Computed values

* amorphous InGaZnO4 (cooled at 270 K/ps), Ga atom (bonded to 6 O at 1.91 to 2.19 Å), defect-free, quenched sample 6: HSE06 on r2SCAN geometries (remark: such values missed their lab check; a learned potential made the glass) ⁷¹Ga quadrupole coupling constant (C_Q) -5.8 MHz